First-principles data

r²SCAN gives Ca2Pd4Zn3 [Cmce] a real permittivity ε′ at 633 nm of -8.5 and an imaginary part of the dielectric constant at a wavelength of 633 nm of 14.